Within DFT (LDA), the Pt-Zn-Co compound PtZn$_4$Co$_4$ (space group Cm) (remark: doubtful: it includes the strain energy of another functional's geometry) is found to have an energy of mixing ΔE$_{mix}$ (reference states: PtZn$_8$ and PtCo$_8$, both in space group I4/mmm) of -2.127 meV/atom.